Formula & Space group & System & Method & Remark & Result \\
\hline
aluminum nitride & P6$_{3}$mc & ordered alloy with C substituting for 1 of 8 N atoms, wurtzite structure, neutral Al8N7C cell of symmetry Cm, in shear on (10-10) along [-12-10], other stresses relaxed & r2SCAN meta-GGA & the cell distorts with no load, and only one orientation of that was followed & relative change in shear-plane spacing at 1.4% shear strain -0.1 %; relative change in shear-plane spacing at 3.5% shear strain -0.1 %; relative change in shear-plane spacing at 7% shear strain 0.0 %; relative change in shear-plane spacing at 10.5% shear strain 0.3 %; relative change in shear-plane spacing at 14% shear strain 0.8 %; relative change in shear-plane spacing at 17.5% shear strain 1.3 % \\
titanium nitride & Fm$\bar{3}$m & isotropic in-plane tensile strain, (111) orientation, out-of-plane lattice spacing optimized & r2SCAN meta-GGA & past the first instability in r2SCAN & perpendicular strain ε$_{⊥}$ at an in-plane biaxial strain of 20% -16.6 % \\
ZrB2 & P6/mmm & AlB2-type structure, in shear on (11-22) along [-1-123], other stresses relaxed & r2SCAN meta-GGA & - & relative change in shear-plane spacing at 21% shear strain 3.1 %; relative change in shear-plane spacing at 24.5% shear strain 4.1 %; relative change in shear-plane spacing at 28% shear strain 5.3 %; relative change in shear-plane spacing at 31.5% shear strain 6.4 %; relative change in shear-plane spacing at 35% shear strain 7.7 %; relative change in shear-plane spacing at 38.5% shear strain 9.2 % \\
magnesium oxide & Fm$\bar{3}$m & sheared along [001] on (110), cell otherwise free to relax & r2SCAN meta-GGA & - & relative change in shear-plane spacing at 1.4% shear strain 0.0 %; relative change in shear-plane spacing at 3.5% shear strain 0.0 %; relative change in shear-plane spacing at 7% shear strain -0.2 %; relative change in shear-plane spacing at 10.5% shear strain -0.4 %; relative change in shear-plane spacing at 14% shear strain -0.6 %; relative change in shear-plane spacing at 17.5% shear strain -1.0 % \\
GaAs & F-43m & in shear on (111) along [-1-12], other stresses relaxed & r2SCAN meta-GGA & - & relative change in shear-plane spacing at 1.4% shear strain 0.0 %; relative change in shear-plane spacing at 3.5% shear strain 0.0 %; relative change in shear-plane spacing at 7% shear strain 0.1 %; relative change in shear-plane spacing at 10.5% shear strain 0.3 %; relative change in shear-plane spacing at 14% shear strain 0.7 %; relative change in shear-plane spacing at 17.5% shear strain 1.1 % \\
tantalum nitride & P$\bar{6}$m2 & WC structure, sheared on the (0001) plane in the [1$\bar{1}$00] direction with 4 GPa superimposed hydrostatic pressure, other stresses relaxed, stress and strain measured from the pressurized state & r2SCAN meta-GGA & - & relative change in shear-plane spacing at 17.5% shear strain 1.3 %; relative change in shear-plane spacing at 19.2% shear strain 1.4 %; relative change in shear-plane spacing at 21% shear strain 1.6 % \\
tungsten & Im$\bar{3}$m & sheared along [11$\bar{1}$] on (112), cell otherwise free to relax & r2SCAN meta-GGA & - & relative change in shear-plane spacing at 21% shear strain 3.8 %; relative change in shear-plane spacing at 24.5% shear strain 4.3 %; relative change in shear-plane spacing at 28% shear strain 4.8 % \\
cobalt disilicide & Fm$\bar{3}$m & fluorite-type structure, under a constant hydrostatic pressure of 4 GPa, in shear on (001) along [110], other stresses relaxed, stress and strain counted from the hydrostatic state & r2SCAN meta-GGA & past the first instability in r2SCAN & relative change in shear-plane spacing at 14% shear strain -1.5 % \\
barium titanate & P4mm & tetragonal perovskite structure, in shear on (010) along [100], other stresses relaxed & r2SCAN meta-GGA & in r2SCAN the structure is unstable, or nearly so, even before it's strained & relative change in shear-plane spacing at 1.4% shear strain 0.0 %; relative change in shear-plane spacing at 3.5% shear strain 0.1 %; relative change in shear-plane spacing at 7% shear strain 0.3 %; relative change in shear-plane spacing at 10.5% shear strain 0.8 %; relative change in shear-plane spacing at 14% shear strain 1.5 %; relative change in shear-plane spacing at 17.5% shear strain 2.7 % \\
zinc oxide & P6$_{3}$mc & B4 structure, fully relaxed (pure) shear in the (0001)[1$\bar{1}$00] system & r2SCAN meta-GGA & - & relative change in shear-plane spacing at 21% shear strain 0.5 %; relative change in shear-plane spacing at 24.5% shear strain 0.5 %; relative change in shear-plane spacing at 28% shear strain 0.4 %; relative change in shear-plane spacing at 31.5% shear strain 0.4 %; relative change in shear-plane spacing at 35% shear strain 0.4 %; relative change in shear-plane spacing at 38.5% shear strain 0.4 % \\
Rh & Fm-3m & in biaxial tension in (111), equal strains in the plane, free along its normal & r2SCAN meta-GGA & run without spin, though a magnetic state lies lower at the highest stress & perpendicular strain ε$_{⊥}$ at an in-plane biaxial strain of 0.8% -0.4 %; perpendicular strain ε$_{⊥}$ at an in-plane biaxial strain of 2% -1.1 %; perpendicular strain ε$_{⊥}$ at an in-plane biaxial strain of 4% -2.1 %; perpendicular strain ε$_{⊥}$ at an in-plane biaxial strain of 6% -3.1 %; perpendicular strain ε$_{⊥}$ at an in-plane biaxial strain of 8% -4.2 % \\
titanium disilicide & Fddd & C54 phase, b < a < c, (001)[010] shear, all other stress components relaxed & r2SCAN meta-GGA & - & relative change in shear-plane spacing at 1.4% shear strain 0.0 %; relative change in shear-plane spacing at 3.5% shear strain 0.0 %; relative change in shear-plane spacing at 7% shear strain 0.1 %; relative change in shear-plane spacing at 10.5% shear strain 0.3 %; relative change in shear-plane spacing at 14% shear strain 0.6 %; relative change in shear-plane spacing at 17.5% shear strain 1.0 % \\